Relaxed structures from a DFT study of Cu on In's site near the interface of amorphous HfO2 on amorphous In3GaZn2O8

They can include metastable forms and reference structures, such as a clean host or a free molecule. Learned potentials proposed many of the starting structures, and made any amorphous part.

A periodic cell (CuGa10Hf40In29O160Zn20, charge -1, net moment 1 μB), relaxed in r2SCAN:
260
Lattice="11 0 0 0 11 0 0 0 26.6804" pbc="T T T"
In 1.713 9.279 0.24
O 4.301 5.759 0.333
O 5.105 0.054 0.534
Ga 0.719 3.994 0.75
O 3.479 8.298 0.733
Cu 9.742 1.711 0.916
O 10.406 5.31 0.853
Zn 4.93 1.906 1.122
O 0.476 7.701 1.078
O 6.986 5.345 1.413
Zn 6.923 7.425 1.43
O 7.429 9.686 1.462
O 8.879 7.365 1.601
In 9.595 9.452 1.77
O 0.433 2.546 1.896
O 0.697 10.151 1.915
Zn 7.282 0.591 1.988
In 1.789 0.952 2.047
O 1.868 5.001 1.971
In 4.876 9.552 1.976
In 3.644 6.539 2.11
O 9.267 0.501 2.391
Zn 5.882 4.163 2.412
In 8.852 5.248 2.356
Ga 0.734 6.436 2.413
O 3.478 2.172 2.453
O 6.367 2.324 2.477
O 5.384 7.635 2.76
O 9.092 3.288 2.995
O 3.107 10.415 2.961
Zn 2.975 3.835 3.298
O 2.111 7.308 3.325
O 4.564 5.046 3.458
O 5.8 10.788 3.494
O 10.486 5.958 3.658
In 1.528 9.225 3.714
Zn 4.229 0.871 3.83
O 10.234 9.136 3.886
Zn 7.657 2.425 3.96
In 10.937 3.425 4.014
O 0.703 1.303 4.245
O 7.871 5.683 4.272
In 9.93 0.194 4.445
In 9.207 7.423 4.644
In 5.765 6.607 4.669
O 1.818 3.956 4.814
O 8.005 0.72 4.95
O 7.253 8.143 4.888
In 6.623 10.008 5.27
O 3.484 1.385 5.484
O 7.041 3.12 5.705
O 9.812 3.733 5.733
O 3.829 6.93 5.685
O 1.829 9.288 5.768
Ga 8.09 4.672 5.867
In 1.523 1.215 6.22
In 2.593 5.288 6.218
O 4.724 9.743 6.305
O 6.285 5.526 6.373
O 10.644 0.088 6.49
O 9.88 7.945 6.544
Ga 3.35 8.49 6.53
Ga 4.242 0.441 6.886
Zn 5.481 3.615 6.866
Zn 0.274 9.213 6.947
In 7.623 1.45 6.961
O 7.425 10.379 7.194
O 5.551 1.592 7.418
O 3.797 4.238 7.502
O 8.755 5.338 7.508
O 1.014 5.57 7.493
In 10.57 4.023 7.705
O 2.716 0.332 7.888
O 0.841 2.286 7.934
Ga 9.127 7.082 7.941
O 9.061 2.338 8.113
Zn 6.382 6.07 8.179
O 2.867 8.114 8.279
In 10.315 0.604 8.552
O 6.315 4.088 8.818
O 7.522 7.591 8.762
O 0.486 9.778 8.842
Zn 1.469 6.763 8.976
In 7.01 9.71 9.087
O 10.398 7.043 9.288
Zn 5.397 1.329 9.414
Zn 2.129 1.956 9.35
In 4.298 4.482 9.547
In 2.631 9.825 9.503
O 4.943 10.396 9.603
O 7.261 1.196 9.721
O 9.047 10.043 9.727
In 8.003 3.369 9.759
O 10.043 4.257 9.818
O 5.271 6.443 9.826
O 3.974 2.463 9.894
O 2.644 5.668 10.241
Ga 10.504 8.817 10.247
O 10.429 1.212 10.52
O 2.308 0.469 10.737
O 1.333 8.04 10.697
Ga 9.797 5.926 10.785
In 7.008 7.087 10.996
In 3.762 7.22 11.094
O 1.646 2.976 11.198
O 8 5.276 11.172
O 6.633 9.115 11.167
In 8.527 0.569 11.25
O 9.159 7.678 11.341
In 10.599 3.043 11.599
O 3.534 9.169 11.622
Ga 5.138 10.147 11.568
Zn 0.761 0.398 11.846
O 8.488 2.701 11.772
In 3.556 1.937 11.936
O 4.05 4.087 12.103
In 2.027 4.806 12.112
O 10.807 9.704 12.075
O 5.425 0.904 12.244
O 10.867 5.259 12.185
O 5.392 6.779 12.542
In 1.357 8.366 12.781
Zn 8.05 4.229 12.905
O 8.074 10.709 13.048
In 9.139 8.808 13.111
O 10.815 1.515 13.158
O 2.579 6.602 13.197
Ga 4.984 5.118 13.266
O 2.606 1.003 13.57
O 5.215 9.866 13.688
O 6.398 4.109 13.801
O 10.721 7.524 13.881
O 1.224 3.937 13.964
Zn 5.874 8.056 13.988
O 7.728 7.709 14.076
Hf 6.364 0.433 14.226
Zn 3.385 10.381 14.34
O 9.205 4.603 14.413
Hf 10.981 5.607 14.385
Zn 9.782 0.717 14.684
Hf 1.183 2.04 14.695
O 2.249 8.783 14.676
O 4.316 5.306 15.005
O 5.2 1.938 15.098
O 8.082 0.445 15.404
Hf 3.14 7.002 15.351
O 0.487 10.945 15.382
Zn 8.29 6.715 15.57
O 10.43 2.425 15.668
O 4.904 7.983 15.676
Hf 5.817 3.905 15.777
O 1.492 5.922 15.838
O 2.464 2.382 16.23
O 5.864 10.776 16.191
O 10.005 5.963 16.261
O 3.124 10.73 16.293
O 7.485 2.813 16.378
Hf 9.26 3.87 16.432
O 6.947 5.461 16.384
Hf 1.374 9.742 16.673
Hf 4.349 1.214 16.862
O 7.648 7.948 17.048
Hf 5.819 8.942 17.207
Hf 7.795 0.924 17.329
O 2.514 7.837 17.284
O 4.659 3.41 17.351
O 10.812 8.297 17.374
O 0.149 4.114 17.589
Hf 0.66 6.426 17.669
O 9.486 10.692 17.658
Hf 2.032 3.321 17.918
O 9.245 2.086 18.248
O 8.633 4.655 18.212
O 5.955 1.284 18.333
Hf 9.051 8.813 18.332
Hf 7.089 6.027 18.354
O 5.319 7.396 18.435
O 4.501 9.907 18.53
O 7.233 10.031 18.524
O 1.301 10.675 18.471
O 3.37 1.883 18.686
O 2.201 5.188 18.715
O 0.902 2.139 19.12
Hf 10.495 0.567 19.232
O 5.977 4.829 19.341
Hf 10.059 3.677 19.437
Hf 3.615 8.147 19.383
Hf 5.251 3.009 19.468
O 10.688 5.87 19.501
O 8.363 7.192 19.494
O 1.497 7.712 19.733
O 10.025 9.491 19.982
Hf 5.905 10.701 20.044
Hf 2.509 0.679 20.105
O 6.835 2.465 20.532
Hf 1.539 5.769 20.646
O 4.528 1.039 20.738
O 9.836 1.94 20.705
O 8.711 4.491 20.724
O 3.635 6.575 20.663
O 2.728 9.707 20.735
O 5.09 9.039 20.921
O 0.644 0.177 21
O 0.494 3.993 21.034
O 4.281 3.691 21.152
Hf 9.307 6.324 21.15
Hf 0.71 9.069 21.183
O 7.351 10.65 21.374
O 2.304 1.917 21.732
O 0.117 6.956 21.881
Hf 7.519 3.478 22.044
Hf 0.312 2.137 22.109
O 8.04 7.578 22.097
Hf 4.397 5.491 22.242
O 6.411 5.183 22.408
O 2.267 5.617 22.538
Hf 3.903 9.137 22.605
Hf 4.167 2.145 22.674
O 10.223 9.357 22.743
Hf 8.208 9.501 22.652
O 1.96 8.557 22.819
O 4.22 0.032 23.128
O 8.868 5.309 23.085
O 6.213 2.335 23.268
O 8.95 2.563 23.283
O 4.771 7.369 23.276
O 0.578 0.659 23.691
O 4.043 4.045 23.652
O 0.458 3.237 23.83
Hf 7.279 6.559 23.823
Hf 1.341 6.847 23.827
O 7.261 8.63 24.248
O 8.634 10.87 24.241
O 3.216 1.821 24.569
Hf 9.746 4.159 24.584
Hf 7.583 1.678 24.702
Hf 10.527 10.178 24.66
O 6.164 0.191 24.942
O 10.943 5.863 24.907
O 3.74 9.211 24.869
O 5.757 5.819 25.015
O 2.804 6.293 25.045
O 0.597 8.44 25.217
Hf 4.154 0.126 25.291
Hf 1.165 1.805 25.291
O 7.971 3.543 25.409
O 8.417 6.277 25.484
Hf 3.77 4.323 25.615
Hf 4.487 7.389 25.606
Hf 7.32 9.87 26.055
O 0.011 0.34 26.172
O 10.515 2.913 26.179
O 9.301 9.103 26.196
O 2.084 3.493 26.282
Zn 6.713 4.661 26.314
O 5.209 3.196 26.418
Hf 10.046 7.083 26.368
O 2.466 0.339 26.575
O 8.042 0.94 26.633
O 6.048 8.303 26.555

A periodic cell (CuGa10Hf40In29O160Zn20, charge +3, net moment 1 μB), relaxed in r2SCAN:
260
Lattice="11 0 0 0 11 0 0 0 26.6804" pbc="T T T"
O 6.026 8.335 0.018
O 4.383 5.796 0.345
In 1.617 9.37 0.266
O 5.198 0.005 0.573
Ga 0.908 4.144 0.681
O 3.363 8.284 0.692
O 8.296 1.493 0.928
O 10.521 5.386 0.927
Zn 4.949 1.864 1.14
Cu 9.795 2.56 1.206
O 0.315 7.848 1.161
O 7.029 5.172 1.411
Zn 6.81 7.203 1.419
O 7.732 9.913 1.465
O 8.757 7.283 1.559
In 9.653 9.24 1.788
In 4.698 9.481 1.926
In 1.745 1.016 1.992
O 0.553 2.78 1.979
O 1.959 5.106 1.961
O 0.508 10.316 1.979
In 3.629 6.532 2.11
O 3.452 2.179 2.43
Zn 5.856 4.089 2.427
In 8.871 5.268 2.391
Ga 0.714 6.472 2.406
Zn 7.067 0.386 2.468
O 6.249 2.24 2.681
O 5.371 7.615 2.753
O 9.143 3.189 2.93
O 2.989 10.441 2.878
Zn 3.003 3.836 3.318
O 2.079 7.379 3.288
O 4.578 5.038 3.461
O 5.602 10.588 3.552
O 10.498 5.937 3.682
In 1.479 9.269 3.737
Zn 4.148 0.86 3.802
O 10.185 9.096 3.912
Zn 7.686 2.449 4.027
In 10.984 3.458 4.096
O 8.036 0.478 4.316
O 0.575 1.293 4.293
O 7.885 5.583 4.288
In 9.955 0.045 4.742
In 5.749 6.546 4.676
In 9.209 7.352 4.746
O 1.871 3.931 4.848
O 7.245 8.052 4.953
In 6.601 9.933 5.277
O 3.468 1.329 5.481
O 9.808 3.723 5.744
O 3.843 6.909 5.684
O 7.132 2.968 5.791
O 1.843 9.276 5.774
Ga 8.076 4.616 5.927
In 1.54 1.269 6.255
In 2.605 5.29 6.262
O 6.278 5.411 6.361
O 4.76 9.699 6.382
Ga 3.361 8.462 6.538
O 10.726 0.045 6.623
O 9.91 7.983 6.586
Ga 4.212 0.392 6.905
Zn 5.446 3.567 6.878
Zn 0.395 9.143 7.076
O 7.541 10.447 7.068
In 7.535 1.492 7.294
O 5.462 1.591 7.448
O 3.789 4.23 7.537
O 8.764 5.347 7.522
O 0.996 5.596 7.48
In 10.592 4.042 7.739
O 2.693 0.32 7.906
O 0.864 2.315 7.961
Ga 9.143 7.091 7.966
O 9.129 2.384 8.186
Zn 6.373 6.053 8.159
O 2.823 8.106 8.27
In 10.375 0.617 8.622
O 7.506 7.603 8.71
O 6.336 4.058 8.806
O 0.53 9.782 8.927
Zn 1.471 6.737 9.008
In 7.037 9.702 9.021
O 10.412 7.053 9.302
Zn 2.14 1.968 9.387
Zn 5.355 1.297 9.469
In 2.669 9.816 9.532
O 7.255 1.134 9.582
In 4.319 4.48 9.575
O 4.983 10.356 9.55
O 9.06 10.048 9.687
In 8.041 3.485 9.789
O 5.284 6.436 9.815
O 3.98 2.472 9.916
O 10.084 4.296 9.851
O 2.648 5.641 10.256
Ga 10.52 8.816 10.274
O 10.424 1.202 10.577
O 1.341 7.993 10.741
O 2.334 0.472 10.755
Ga 9.83 5.952 10.826
In 7.006 7.103 10.991
In 3.748 7.205 11.098
In 8.48 0.559 11.204
O 1.651 2.956 11.234
O 8.019 5.296 11.198
O 6.708 9.15 11.15
O 9.166 7.691 11.334
Ga 5.181 10.125 11.549
In 10.599 3.048 11.619
O 3.574 9.17 11.575
O 8.458 2.687 11.732
Zn 0.771 0.382 11.841
In 3.59 1.936 11.947
O 4.069 4.085 12.117
In 2.041 4.787 12.141
O 10.814 9.699 12.101
O 5.478 0.902 12.187
O 10.876 5.244 12.223
O 5.395 6.794 12.525
In 1.315 8.312 12.808
Zn 8.056 4.2 12.914
In 9.129 8.799 13.108
O 8.142 10.754 13.062
O 10.818 1.528 13.173
O 2.593 6.592 13.218
Ga 5.002 5.137 13.262
O 2.655 0.969 13.57
O 5.238 9.874 13.652
O 6.413 4.131 13.812
O 10.684 7.475 13.894
O 1.234 3.888 13.99
Zn 5.862 8.057 13.988
O 7.714 7.705 14.063
Hf 6.362 0.455 14.216
Zn 3.422 10.314 14.335
O 9.264 4.428 14.421
Hf 10.98 5.553 14.412
Zn 9.729 0.64 14.555
Hf 1.257 1.957 14.649
O 2.205 8.787 14.682
O 4.339 5.332 15.008
O 5.187 1.957 15.076
Hf 3.129 6.999 15.349
O 0.46 0.027 15.405
O 8.066 0.465 15.403
O 10.336 2.448 15.593
Zn 8.297 6.794 15.588
O 4.877 8.014 15.665
Hf 5.794 3.917 15.771
O 1.487 5.91 15.844
O 2.447 2.365 16.217
O 9.962 5.967 16.246
O 5.842 10.778 16.16
O 3.111 10.718 16.272
O 7.421 2.805 16.412
O 7.049 5.406 16.386
Hf 9.141 3.93 16.506
Hf 1.362 9.737 16.663
Hf 4.325 1.212 16.831
O 7.615 7.962 17.056
Hf 5.792 8.964 17.204
Hf 7.775 0.933 17.316
O 4.605 3.455 17.341
O 2.483 7.852 17.275
O 10.792 8.311 17.357
O 0.143 4.12 17.539
Hf 0.66 6.451 17.66
O 9.465 10.702 17.657
Hf 2.046 3.349 17.886
O 9.311 2.138 18.106
O 5.909 1.28 18.285
O 8.629 4.691 18.279
Hf 9.037 8.825 18.335
Hf 7.056 6.058 18.361
O 5.297 7.388 18.418
O 4.486 9.912 18.537
O 7.217 10.049 18.527
O 1.311 10.676 18.454
O 3.361 1.891 18.661
O 2.193 5.207 18.709
O 0.911 2.161 19.088
Hf 10.511 0.575 19.183
Hf 5.215 3.001 19.411
Hf 10.114 3.695 19.408
O 6.008 4.809 19.369
Hf 3.611 8.156 19.388
O 10.705 5.881 19.494
O 8.348 7.201 19.492
O 1.504 7.726 19.736
O 10.037 9.482 19.969
Hf 5.91 10.723 20.044
Hf 2.505 0.676 20.073
O 6.846 2.389 20.4
O 9.819 1.945 20.614
Hf 1.551 5.775 20.641
O 4.51 1.047 20.722
O 8.775 4.506 20.732
O 3.636 6.575 20.666
O 2.728 9.718 20.75
O 5.098 9.046 20.917
O 0.631 0.191 20.97
O 0.509 3.985 21.025
O 4.301 3.682 21.138
Hf 9.326 6.355 21.134
Hf 0.714 9.075 21.179
O 7.33 10.665 21.421
O 2.286 1.911 21.715
Hf 7.479 3.484 21.854
O 0.138 6.962 21.883
Hf 0.277 2.123 22.055
O 8.005 7.571 22.088
Hf 4.398 5.476 22.223
O 6.425 5.179 22.38
O 2.282 5.602 22.546
Hf 4.116 2.129 22.636
Hf 3.927 9.143 22.6
O 10.201 9.338 22.732
Hf 8.182 9.474 22.654
O 1.974 8.57 22.843
O 4.301 0.032 23.141
O 6.213 2.32 23.132
O 8.942 2.594 23.106
O 8.912 5.37 23.082
O 4.775 7.352 23.285
O 0.534 0.667 23.659
O 4.08 4.016 23.653
O 0.433 3.216 23.808
Hf 7.279 6.523 23.789
Hf 1.369 6.848 23.819
O 8.626 10.855 24.228
O 7.216 8.591 24.282
Hf 7.582 1.686 24.413
O 3.182 1.764 24.534
Hf 9.756 4.162 24.503
Hf 10.532 10.156 24.629
O 10.969 5.84 24.913
O 3.814 9.232 24.875
O 6.221 0.245 25.012
O 5.777 5.79 25.02
O 2.836 6.302 25.063
O 0.596 8.416 25.237
Hf 4.189 0.139 25.295
Hf 1.176 1.81 25.251
O 8.026 3.402 25.363
O 8.416 6.158 25.498
Hf 3.883 4.347 25.614
Hf 4.493 7.393 25.58
O 0.082 0.304 26.142
O 9.265 9.031 26.119
Hf 7.297 9.792 26.068
O 10.633 3.031 26.208
O 2.198 3.487 26.254
Zn 6.801 4.592 26.264
Hf 10.025 7.05 26.312
O 8.248 0.874 26.441
O 5.26 3.16 26.448
O 2.518 0.355 26.629

A periodic cell (CuGa10Hf40In29O160Zn20, charge +4), relaxed in r2SCAN:
260
Lattice="11 0 0 0 11 0 0 0 26.6804" pbc="T T T"
O 2.594 0.447 0.015
O 6.031 8.383 0.028
O 4.375 5.843 0.347
In 1.602 9.425 0.25
O 5.252 0.028 0.575
Ga 0.879 4.13 0.673
O 3.342 8.327 0.703
O 8.174 1.744 0.838
O 10.491 5.357 0.897
Zn 4.884 1.859 1.136
O 0.32 7.849 1.164
Cu 9.795 2.443 1.272
O 7.021 5.179 1.399
Zn 6.809 7.213 1.402
O 7.79 9.99 1.456
O 8.755 7.284 1.587
In 9.669 9.237 1.79
O 1.945 5.099 1.947
In 4.711 9.504 1.919
O 0.497 2.793 1.983
O 0.521 10.327 2.031
In 1.753 1.023 2.062
In 3.618 6.561 2.11
Zn 7.08 0.468 2.396
Zn 5.817 4.082 2.363
In 8.859 5.243 2.364
Ga 0.712 6.468 2.399
O 3.426 2.214 2.456
O 6.176 2.244 2.749
O 5.372 7.629 2.75
O 9.136 3.124 2.922
O 3.022 10.458 2.919
Zn 3.001 3.875 3.337
O 2.067 7.354 3.316
O 4.58 5.056 3.447
O 5.649 10.605 3.523
O 10.499 5.88 3.661
In 1.507 9.262 3.737
Zn 4.218 0.901 3.8
O 10.192 9.085 3.92
Zn 7.648 2.432 4.05
In 10.984 3.505 4.106
O 8.054 0.485 4.312
O 0.588 1.331 4.285
O 7.896 5.556 4.288
In 9.976 0.054 4.72
In 5.753 6.542 4.655
In 9.21 7.343 4.718
O 1.872 3.949 4.875
O 7.249 8.033 4.968
In 6.624 9.933 5.246
O 3.496 1.36 5.475
O 3.862 6.92 5.688
O 7.147 2.969 5.83
O 9.811 3.73 5.763
O 1.852 9.288 5.778
Ga 8.083 4.622 5.941
In 1.558 1.29 6.235
In 2.63 5.312 6.27
O 6.275 5.41 6.368
O 4.771 9.718 6.368
Ga 3.375 8.479 6.532
O 10.736 0.069 6.614
O 9.923 7.954 6.568
Ga 4.231 0.41 6.89
Zn 5.467 3.568 6.887
Zn 0.381 9.152 7.052
O 7.542 10.44 7.057
In 7.557 1.475 7.32
O 5.474 1.608 7.469
O 3.813 4.238 7.543
O 1.026 5.605 7.507
O 8.758 5.34 7.551
In 10.61 4.051 7.747
O 2.708 0.351 7.896
O 0.879 2.329 7.955
Ga 9.135 7.101 7.957
O 9.14 2.385 8.232
Zn 6.353 6.086 8.158
O 2.834 8.1 8.263
In 10.42 0.626 8.633
O 7.507 7.621 8.715
O 6.333 4.064 8.811
O 0.554 9.784 8.908
Zn 1.464 6.758 9.028
In 7.047 9.733 9.028
O 10.409 7.077 9.292
Zn 2.162 1.961 9.366
Zn 5.358 1.297 9.488
In 2.691 9.819 9.502
O 7.245 1.039 9.566
In 4.327 4.484 9.594
O 4.95 10.355 9.555
O 9.092 10.07 9.694
In 8.069 3.577 9.764
O 5.298 6.439 9.827
O 3.983 2.473 9.927
O 10.12 4.332 9.85
O 2.648 5.654 10.256
Ga 10.533 8.852 10.276
O 10.483 1.206 10.606
O 2.327 0.478 10.722
O 1.313 7.97 10.729
Ga 9.855 5.999 10.831
In 7.026 7.138 11
In 3.774 7.197 11.124
O 6.693 9.176 11.145
In 8.508 0.59 11.201
O 1.655 2.953 11.246
O 8.046 5.337 11.186
O 9.189 7.739 11.345
In 10.599 3.081 11.616
O 3.538 9.167 11.569
Ga 5.153 10.131 11.553
O 8.458 2.72 11.681
Zn 0.85 0.454 11.933
In 3.589 1.96 11.968
O 4.073 4.104 12.1
In 2.043 4.797 12.148
O 10.883 9.736 12.102
O 5.448 0.908 12.186
O 10.89 5.272 12.216
O 5.426 6.799 12.534
In 1.351 8.329 12.806
Zn 8.047 4.224 12.896
In 9.174 8.843 13.133
O 8.143 10.78 13.053
O 10.753 1.528 13.173
O 2.624 6.603 13.19
Ga 5.011 5.141 13.264
O 2.502 0.927 13.48
O 5.206 9.88 13.644
O 6.403 4.097 13.791
O 10.71 7.506 13.893
O 1.201 3.895 13.975
Zn 5.885 8.076 13.994
O 7.74 7.742 14.062
Hf 6.35 0.443 14.227
Zn 3.377 10.347 14.323
O 9.213 4.546 14.399
Hf 10.972 5.585 14.407
Zn 9.705 0.68 14.622
Hf 1.17 1.99 14.715
O 2.233 8.77 14.684
O 4.332 5.312 14.999
O 5.163 1.934 15.057
O 8.047 0.378 15.425
Hf 3.146 6.998 15.36
O 0.449 10.955 15.367
O 10.351 2.384 15.614
Zn 8.284 6.747 15.562
O 4.899 7.996 15.663
Hf 5.796 3.904 15.764
O 1.488 5.915 15.831
O 2.452 2.367 16.198
O 5.818 10.764 16.158
O 9.97 5.951 16.264
O 3.092 10.731 16.256
O 7.446 2.782 16.361
Hf 9.198 3.867 16.433
O 6.991 5.421 16.373
Hf 1.351 9.729 16.662
Hf 4.326 1.199 16.834
O 7.624 7.943 17.045
Hf 5.802 8.947 17.205
Hf 7.774 0.919 17.334
O 4.619 3.417 17.335
O 2.5 7.834 17.279
O 10.803 8.298 17.352
O 0.148 4.086 17.526
Hf 0.669 6.441 17.658
O 9.471 10.695 17.657
Hf 2.042 3.324 17.89
O 9.262 2.113 18.167
O 8.637 4.658 18.225
O 5.913 1.265 18.294
Hf 7.059 6.052 18.338
Hf 9.042 8.812 18.318
O 5.309 7.371 18.421
O 4.486 9.891 18.527
O 7.218 10.035 18.522
O 1.3 10.671 18.455
O 3.352 1.867 18.659
O 2.189 5.176 18.708
O 0.899 2.148 19.096
Hf 10.498 0.557 19.208
O 6.025 4.779 19.336
Hf 5.207 2.978 19.422
Hf 10.108 3.671 19.407
Hf 3.609 8.137 19.384
O 10.7 5.851 19.474
O 8.359 7.183 19.476
O 1.498 7.697 19.726
O 10.034 9.469 19.96
Hf 5.896 10.698 20.043
Hf 2.491 0.668 20.086
O 6.84 2.398 20.417
O 9.821 1.935 20.638
Hf 1.548 5.751 20.645
O 4.508 1.041 20.718
O 8.739 4.497 20.691
O 3.633 6.553 20.661
O 2.717 9.7 20.74
O 5.083 9.029 20.916
O 0.624 0.172 20.988
O 0.483 3.978 21.045
O 4.295 3.682 21.14
Hf 9.32 6.332 21.12
Hf 0.706 9.052 21.169
O 7.32 10.648 21.414
O 2.275 1.903 21.726
Hf 7.486 3.48 21.885
O 0.134 6.937 21.869
Hf 0.262 2.113 22.09
O 8.008 7.546 22.087
Hf 4.393 5.473 22.237
O 6.419 5.175 22.388
O 2.28 5.579 22.546
Hf 4.12 2.125 22.64
Hf 3.904 9.141 22.598
O 10.184 9.305 22.715
Hf 8.158 9.453 22.654
O 1.951 8.559 22.842
O 4.285 0.026 23.132
O 6.207 2.315 23.137
O 8.96 2.566 23.111
O 8.911 5.322 23.061
O 4.749 7.361 23.289
O 0.498 0.651 23.684
O 4.082 4.012 23.673
Hf 7.28 6.517 23.798
Hf 1.361 6.826 23.819
O 0.425 3.185 23.868
O 8.627 10.819 24.239
O 7.207 8.579 24.285
Hf 7.595 1.665 24.429
O 3.172 1.746 24.528
Hf 9.736 4.154 24.503
Hf 10.525 10.091 24.605
O 10.98 5.794 24.92
O 3.77 9.246 24.886
O 6.212 0.223 24.975
O 5.773 5.814 25.029
O 2.841 6.31 25.064
O 0.571 8.346 25.221
Hf 4.203 0.139 25.297
Hf 1.205 1.742 25.281
O 7.984 3.444 25.302
O 8.437 6.163 25.474
Hf 3.841 4.386 25.62
Hf 4.498 7.423 25.585
O 9.268 9.011 26.118
Hf 7.33 9.844 26.076
O 0.23 0.112 26.154
O 2.152 3.5 26.226
O 10.592 2.859 26.272
Zn 6.772 4.576 26.259
Hf 10.042 7.043 26.3
O 8.283 0.959 26.389
O 5.204 3.222 26.522
